We ran r2SCAN on zinc-site nickel in ZnO (q = +1, 3 unpaired spins) and found that its off-center displacement of Ni is 0.00 Å.